Q: What does DFT-r2SCAN give for RbCl2F in #123 (+1% axial strain along [100] at fixed cross-section)?
A: The theoretical Eg is 2.73 eV.

Q: What does evGW@r2SCAN give for B4P3N in Imm2 (+3% biaxial strain in the (010) plane, other dimensions held)?
A: The theoretical Eg is 1.15 eV.

Q: What does DFT-PBEsol give for double perovskite Cs2KAgF6 (remark: doubtful: a missing or small moment may come from starting with too little spin, or none)?
A: The theoretical Eg is 0.00 eV.

Task: estimate the DFT-r2SCAN result for insoluble anhydrite (calcium sulfate) (+1.6% axial strain along [100] at fixed cross-section).
Answer: theoretical Eg 6.84 eV

Q: What does DFT-HSE06 give for TiZrVSe6 in #146?
A: The theoretical Eg is 0.00 eV.

Task: estimate the optB88-vdW result for scheelite-type barium tungstate in #88 ((001) in-plane biaxial strain of -1%).
Answer: theoretical Eg 4.56 eV

Q: What does DFT-HSE06 give for Al3AsSb2 in P3m1 (at 0.5 GPa)?
A: The theoretical Eg is 1.13 eV.

Q: What does DFT-HSE06 give for rhombohedral BaTiO3 in R3m (+1.6% biaxial strain in the (11-20) plane)?
A: The theoretical Eg is 4.10 eV.
In the lab, unstrained BaTiO3 (P4mm) shows a band gap of 3.05 eV (ceramic, 298 K).

Q: What does r2SCAN-L give for Nb3Pd2 in #139 ((001) in-plane biaxial strain of -3%)?
A: The theoretical Eg is 0.00 eV.

Q: What does DFT-PBEsol give for HgZnSe2 in #122 (external pressure of 4.5 GPa) (remark: doubtful: the gap is so narrow that the bands may be crossed or inverted)?
A: The theoretical Eg is 0.13 eV.

Q: What does DFT (LDA) give for NaGeP in P3m1?
A: The theoretical Eg is 0.44 eV.

Task: estimate the DFT-HSE06 result for SrInP in P3m1.
Answer: theoretical Eg 0.89 eV

Q: What does DFT-r2SCAN give for Ni5Al3 in #65?
A: The theoretical Eg is 0.00 eV.

Q: What does DFT-PBEsol give for LuHfZr2 in #65 (with the lattice vectors of ScHfZr2)?
A: The theoretical Eg is 0.00 eV.

Q: What does rSCAN give for K2Be2PAs in #187?
A: The theoretical Eg is 1.16 eV.

Q: What does LAK give for SrRuGa3 in I4mm?
A: The theoretical Eg is 0.00 eV.